Simulation summary

RuAl (ruthenium aluminide) (Pm-3m), vacancy-mediated migration of In, on Ru's site, paired with a vacancy of Ru by r2SCAN meta-GGA (remark: not checked against measurements; an upper bound; activation energies built on it missed their lab check) -> E<sub>m</sub> (3D) 2.39 eV, highest saddle-point energy for solute jumps, relative to the most stable solute–vacancy pair 1.98 eV